Computed values

Formula & Case & Method & Remark & Result \\
\hline
amorphous InGaZnO4 (cooled at 3 K/ps) & In atom (neighbours O at 2.05, 2.15, 2.16, 2.21, 2.22 and 2.25 Å; nearest metal Ga at 3.01 Å), defect-free, quenched sample 4 & r2SCAN & not checked against measurements; a learned potential made the glass & In 1s binding energy shift in the initial-state approximation, relative to the In mean in the pristine film -0.12 eV \\
amorphous InGaZnO_x (In/Ga/Zn molar ratio 1/3/6) & In atom (with a share of the trapped electrons; neighbours O at 2.23, 2.26, 2.33 and 2.43 Å; nearest metal Zn at 2.97 Å; 3.5 Å from the defect) at interstitial H (charge -1; as a hydroxyl; nearest metals Zn at 2.5 Å, Zn at 2.6 Å, In at 2.7 Å, Ga at 3.0 Å and Zn at 3.0 Å) & r2SCAN & not checked against measurements; a learned potential made the glass; it may ionize in a larger cell; metals trap two of the electrons, and in HSE06 such forms are almost never as stable as charge +1; includes a lasting rearrangement of the glass; without the cell's charged background, about 0.2 eV higher per unit of positive charge; with the core hole its sign may differ & In 1s binding energy shift in the initial-state approximation, relative to the In mean in the pristine film -0.15 eV; In 1s binding energy shift in the initial-state approximation, relative to the same atom without the defect -0.38 eV \\
amorphous In-Ga oxide (In:Ga = 3:1) & In atom (bonded to 6 O; 3.64 Å from the defect) at interstitial H (charge +1; as a hydroxyl; nearest metals Ga at 2.5 Å, In at 2.7 Å, Ga at 2.9 Å, Ga at 3.2 Å and In at 3.2 Å) & r2SCAN & not checked against measurements; a learned potential made the glass; without the cell's charged background, about 0.2 eV higher per unit of positive charge; with the core hole its sign may differ & In 1s binding energy shift in the initial-state approximation, relative to the In mean in the pristine film -0.19 eV; In 1s binding energy shift in the initial-state approximation, relative to the same atom without the defect 0.02 eV \\
amorphous InGaZnO_x (In/Ga/Zn molar ratio 4/1/1) & In atom (neighbours O at 2.17, 2.21, 2.24, 2.25 and 2.26 Å; H at 1.85 Å; nearest metal Ga at 3.20 Å; 1.85 Å from the defect) at an O vacancy holding one H (charge -1; as H on metal; the missing O was bonded to 4 In; nearest metals Ga at 1.7 Å, In at 1.7 Å, In at 1.8 Å, In at 3.2 Å and Zn at 3.6 Å) & r2SCAN & not checked against measurements; a learned potential made the glass; it may ionize in a larger cell; metals trap two of the electrons, and in HSE06 such forms are almost never as stable as charge +1; without the cell's charged background, about 0.2 eV higher per unit of positive charge; with the core hole its sign may differ & In 1s binding energy shift in the initial-state approximation, relative to the In mean in the pristine film 0.17 eV; In 1s binding energy shift in the initial-state approximation, relative to the same atom without the defect 0.32 eV \\
amorphous InGaZnO_x (In/Ga/Zn molar ratio 1/2/1) & In atom (bonded to 5 O; 2.60 Å from the defect) at interstitial H (charge -1; as H on metal; nearest metals In at 1.8 Å, In at 2.6 Å, In at 3.2 Å, In at 3.4 Å and Ga at 3.4 Å) & r2SCAN & not checked against measurements; a learned potential made the glass; usually not the lowest form at this charge; without the cell's charged background, about 0.2 eV higher per unit of positive charge; with the core hole its sign may differ & In 1s binding energy shift in the initial-state approximation, relative to the In mean in the pristine film 0.11 eV; In 1s binding energy shift in the initial-state approximation, relative to the same atom without the defect 0.28 eV \\
amorphous In-Zn oxide (In:Zn = 1:3) & In atom (with a share of the trapped electrons; neighbours O at 2.12, 2.24, 2.31, 2.33 and 2.33 Å; nearest metal Zn at 2.84 Å; 2.01 Å from the defect) at an O vacancy (charge 0; the missing O was bonded to 3 In and 1 Zn; nearest metals In at 2.0 Å, In at 2.0 Å, In at 2.7 Å, Zn at 2.7 Å and Zn at 2.9 Å) & r2SCAN & not checked against measurements; a learned potential made the glass; it may ionize in a larger cell; with the core hole its sign may differ & In 1s binding energy shift in the initial-state approximation, relative to the In mean in the pristine film 0.28 eV; In 1s binding energy shift in the initial-state approximation, relative to the same atom without the defect 0.40 eV \\
amorphous InGaZnO_x (In/Ga/Zn molar ratio 4/2/3) & In atom (bonded to 5 O; 3.27 Å from the defect) at an O vacancy holding one H (charge +1; as H on metal; the missing O was bonded to 1 In, 1 Ga and 1 Zn; nearest metals Ga at 2.0 Å, Zn at 2.0 Å, In at 2.2 Å, In at 3.2 Å and In at 3.3 Å) & r2SCAN & not checked against measurements; a learned potential made the glass; includes a lasting rearrangement of the glass; without the cell's charged background, about 0.2 eV higher per unit of positive charge; with the core hole its sign may differ & In 1s binding energy shift in the initial-state approximation, relative to the In mean in the pristine film 0.59 eV; In 1s binding energy shift in the initial-state approximation, relative to the same atom without the defect 0.60 eV \\
amorphous InGaZnO_x (In/Ga/Zn molar ratio 2/1/2) & In atom (bonded to 5 O; 2.82 Å from the defect) at an O vacancy (charge +2; the missing O was bonded to 2 In and 1 Zn; nearest metals In at 2.3 Å, In at 2.4 Å, Zn at 2.8 Å, In at 2.8 Å and In at 3.1 Å) & r2SCAN & not checked against measurements; a learned potential made the glass; without the cell's charged background, about 0.2 eV higher per unit of positive charge; with the core hole its sign may differ & In 1s binding energy shift in the initial-state approximation, relative to the In mean in the pristine film 0.31 eV; In 1s binding energy shift in the initial-state approximation, relative to the same atom without the defect 0.03 eV \\
amorphous InGaZnO_x (In/Ga/Zn molar ratio 3/1/2) & In atom (bonded to 5 O; 3.92 Å from the defect) at an O vacancy (charge 0; the missing O was bonded to 3 In; nearest metals In at 1.8 Å, In at 1.8 Å, In at 2.1 Å, Ga at 3.6 Å and Zn at 3.7 Å) & r2SCAN & not checked against measurements; a learned potential made the glass; with the core hole its sign may differ & In 1s binding energy shift in the initial-state approximation, relative to the In mean in the pristine film 0.27 eV; In 1s binding energy shift in the initial-state approximation, relative to the same atom without the defect 0.07 eV \\
amorphous In-Zn-O with In:Zn = 1:1 & In atom (bonded to 6 O; 3.51 Å from the defect) at interstitial H (charge -1; as a hydroxyl; nearest metals Zn at 2.0 Å, In at 2.4 Å, In at 2.7 Å, In at 2.7 Å and In at 3.0 Å) & r2SCAN & not checked against measurements; a learned potential made the glass; metals trap two of the electrons, and in HSE06 such forms are almost never as stable as charge +1; without the cell's charged background, about 0.2 eV higher per unit of positive charge; with the core hole its sign may differ & In 1s binding energy shift in the initial-state approximation, relative to the In mean in the pristine film 0.07 eV; In 1s binding energy shift in the initial-state approximation, relative to the same atom without the defect -0.05 eV \\
amorphous In-Zn oxide (In:Zn = 1:2) & In atom (bonded to 6 O; 3.63 Å from the defect) at interstitial H (charge -1; as a hydroxyl; nearest metals Zn at 2.4 Å, Zn at 2.5 Å, In at 2.6 Å, In at 2.6 Å and In at 2.8 Å) & r2SCAN & not checked against measurements; a learned potential made the glass; it may ionize in a larger cell; metals trap two of the electrons, and in HSE06 such forms are almost never as stable as charge +1; includes a lasting rearrangement of the glass; without the cell's charged background, about 0.2 eV higher per unit of positive charge; with the core hole its sign may differ & In 1s binding energy shift in the initial-state approximation, relative to the In mean in the pristine film 0.18 eV; In 1s binding energy shift in the initial-state approximation, relative to the same atom without the defect 0.14 eV \\
amorphous InGaZnO_x (In/Ga/Zn molar ratio 5/1/3) & In atom (bonded to 4 O and 1 H; to 6 O without the defect; 1.84 Å from the defect) at interstitial H (charge -1; as H on metal; nearest metals Zn at 1.7 Å, In at 1.8 Å, Zn at 2.6 Å, Zn at 3.1 Å and Ga at 3.2 Å) & r2SCAN & not checked against measurements; a learned potential made the glass; usually not the lowest form at this charge; without the cell's charged background, about 0.2 eV higher per unit of positive charge; with the core hole its sign may differ & In 1s binding energy shift in the initial-state approximation, relative to the In mean in the pristine film 0.28 eV; In 1s binding energy shift in the initial-state approximation, relative to the same atom without the defect -0.16 eV \\
amorphous InGaZnO_x (In/Ga/Zn molar ratio 10/1/1) & In atom (bonded to 4 O; 3.08 Å from the defect) at an O vacancy holding one H (charge +1; as H on metal; the missing O was bonded to 3 In; nearest metals In at 2.0 Å, In at 2.3 Å, In at 2.4 Å, In at 3.1 Å and In at 3.6 Å) & r2SCAN & not checked against measurements; a learned potential made the glass; without the cell's charged background, about 0.2 eV higher per unit of positive charge; with the core hole its sign may differ & In 1s binding energy shift in the initial-state approximation, relative to the In mean in the pristine film 0.64 eV; In 1s binding energy shift in the initial-state approximation, relative to the same atom without the defect 0.01 eV \\
amorphous In-Ga-Zn oxide (In:Ga:Zn = 2:1:1) & In atom (bonded to 6 O; 3.25 Å from the defect) at interstitial H (charge -1; as H on metal; nearest metals In at 1.8 Å, Zn at 2.0 Å, In at 2.8 Å, In at 2.9 Å and Ga at 2.9 Å) & r2SCAN & not checked against measurements; a learned potential made the glass; usually not the lowest form at this charge; without the cell's charged background, about 0.2 eV higher per unit of positive charge; with the core hole its sign may differ & In 1s binding energy shift in the initial-state approximation, relative to the In mean in the pristine film -0.45 eV; In 1s binding energy shift in the initial-state approximation, relative to the same atom without the defect 0.04 eV \\
non-crystalline In$_{2}$O$_{3}$ & In atom (bonded to 6 O; 3.98 Å from the defect) at interstitial H (charge -1; as H on metal; nearest metals In at 1.9 Å, In at 2.0 Å, In at 2.8 Å, In at 2.8 Å and In at 3.1 Å) & r2SCAN & not checked against measurements; a learned potential made the glass; usually not the lowest form at this charge; includes a lasting rearrangement of the glass; without the cell's charged background, about 0.2 eV higher per unit of positive charge; with the core hole its sign may differ & In 1s binding energy shift in the initial-state approximation, relative to the In mean in the pristine film 0.06 eV; In 1s binding energy shift in the initial-state approximation, relative to the same atom without the defect -0.19 eV \\
amorphous InGaZnO_x (In/Ga/Zn molar ratio 3/1/1) & In atom (bonded to 6 O; to 5 O without the defect; 3.35 Å from the defect) at an O vacancy holding one H (charge +1; as H on metal; the missing O was bonded to 2 In and 1 Zn; nearest metals In at 1.8 Å, Zn at 1.9 Å, In at 2.1 Å, In at 3.3 Å and Zn at 3.4 Å) & r2SCAN & not checked against measurements; a learned potential made the glass; includes a lasting rearrangement of the glass; without the cell's charged background, about 0.2 eV higher per unit of positive charge; with the core hole its sign may differ & In 1s binding energy shift in the initial-state approximation, relative to the In mean in the pristine film 0.38 eV; In 1s binding energy shift in the initial-state approximation, relative to the same atom without the defect -0.09 eV \\
amorphous InGaZnO_x (In/Ga/Zn molar ratio 1/1/2) & In atom (bonded to 5 O and 1 H; to 5 O without the defect; 1.95 Å from the defect) at an O vacancy holding one H (charge +1; as H on metal; the missing O was bonded to 1 In and 2 Zn; nearest metals Zn at 1.8 Å, In at 2.0 Å, Zn at 2.8 Å, Zn at 2.9 Å and Zn at 3.0 Å) & r2SCAN & not checked against measurements; a learned potential made the glass; without the cell's charged background, about 0.2 eV higher per unit of positive charge; with the core hole its sign may differ & In 1s binding energy shift in the initial-state approximation, relative to the In mean in the pristine film 0.30 eV; In 1s binding energy shift in the initial-state approximation, relative to the same atom without the defect 0.53 eV \\
amorphous In-Ga-Zn oxide (In:Ga:Zn = 1:1:4) & In atom (with a share of the trapped electrons; neighbours O at 2.05, 2.06 and 2.08 Å; nearest metal In at 2.66 Å; 2.49 Å from the defect) at interstitial H (charge -1; as a hydroxyl; nearest metals Zn at 2.2 Å, Zn at 2.3 Å, In at 2.5 Å, Zn at 2.7 Å and Zn at 2.9 Å) & r2SCAN & not checked against measurements; a learned potential made the glass; metals trap two of the electrons, and in HSE06 such forms are almost never as stable as charge +1; includes a lasting rearrangement of the glass; without the cell's charged background, about 0.2 eV higher per unit of positive charge; with the core hole its sign may differ & In 1s binding energy shift in the initial-state approximation, relative to the In mean in the pristine film -0.07 eV; In 1s binding energy shift in the initial-state approximation, relative to the same atom without the defect 0.29 eV \\
amorphous InGaZnO_x (In/Ga/Zn molar ratio 5/1/6) & In atom (with a share of the trapped electrons; neighbours O at 2.08, 2.24 and 2.26 Å; nearest metal In at 2.93 Å; 1.35 Å from the defect) at an O vacancy (charge 0; the missing O was bonded to 3 In; nearest metals In at 1.3 Å, In at 2.2 Å, In at 3.0 Å, Zn at 3.3 Å and In at 3.3 Å) & r2SCAN & not checked against measurements; a learned potential made the glass; includes a lasting rearrangement of the glass; with the core hole its sign may differ & In 1s binding energy shift in the initial-state approximation, relative to the In mean in the pristine film 0.35 eV; In 1s binding energy shift in the initial-state approximation, relative to the same atom without the defect 0.40 eV \\
amorphous InGaZnO_x (In/Ga/Zn molar ratio 1/3/2) & In atom (bonded to 5 O; 3.86 Å from the defect) at an O vacancy holding two H (charge +2; as one H on metal and a hydroxyl; the missing O was bonded to 2 Ga and 1 Zn; nearest metals Ga at 1.7 Å, Zn at 1.9 Å, Ga at 2.5 Å, Ga at 3.1 Å and In at 3.5 Å) & r2SCAN & not checked against measurements; a learned potential made the glass; without the cell's charged background, about 0.2 eV higher per unit of positive charge; with the core hole its sign may differ & In 1s binding energy shift in the initial-state approximation, relative to the In mean in the pristine film 0.60 eV; In 1s binding energy shift in the initial-state approximation, relative to the same atom without the defect 0.20 eV \\
amorphous InGaZnO_x (In/Ga/Zn molar ratio 3/2/1) & In atom (bonded to 5 O; 3.68 Å from the defect) at interstitial H (charge +1; as a hydroxyl; nearest metals Ga at 2.4 Å, In at 2.6 Å, In at 2.9 Å, In at 2.9 Å and In at 3.1 Å) & r2SCAN & not checked against measurements; a learned potential made the glass; includes a lasting rearrangement of the glass; without the cell's charged background, about 0.2 eV higher per unit of positive charge; with the core hole its sign may differ & In 1s binding energy shift in the initial-state approximation, relative to the In mean in the pristine film 0.34 eV; In 1s binding energy shift in the initial-state approximation, relative to the same atom without the defect -0.02 eV \\